{"formula": "the gas-phase reaction BH2(OiPr) → BH2(OH) + propene", "xc": "transition-state theory on ωB97M-V//PBE0-D3(BJ)", "remark": "not checked against measurements", "log10 of the HPL rate constant k∞ in s⁻¹ at 200 °C": -13.9, "log10 of the HPL rate constant k∞ in s⁻¹ at 300 °C": -8.9, "log10 of the HPL rate constant k∞ in s⁻¹ at 400 °C": -5.4}
{"formula": "dissociation of adsorbed SiF₂CH₃ into adsorbed SiFCH₃ and F on Mo(110)", "xc": "RPBE//rev-vdW-DF2", "remark": "not checked against measurements", "reaction energy for separately adsorbed reactants and products [eV]": 0.33}